{"formula": "a-SiC:H with 42 at.% H (modeled as Si40C44H60)", "case": "reaction Si-C + HBr → Si-Br + H-C of one molecule with one Si-C bond, at one 1.88 Å bond picked for a low transition state, with the attacked Si bonded to 3 C and 1 Si, and the leaving C to 2 H and 2 Si at angles of 111°, 111° and 112° to the bond, with the molecule beside it, before it reacts", "xc": "r²SCAN+rVV10", "remark": "the glass is a bond-switching model", "separation between the Si under attack and the departing C [Å]": 1.88, "Si···Br separation of the attacked centre and the guest molecule's Br [Å]": 4.08, "distance d(Br–H) between the molecule's Br and the H being transferred [Å]": 1.47, "leaving C–transferred H separation [Å]": 3.53}